Computed values

Compound; Space group; Theory; Computed band gap [eV]
trigonal Mg₂Hg₂Se₃Te; P3m1; PBE0; 1.4